{"formula": "Nb2NiCu", "sg": "P4/mmm", "xc": "DFT-r2SCAN", "spectral width of the hyperbolic regime [eV]": 0.00, "⟨ε_2^inter⟩ (800–2500 nm)": 41}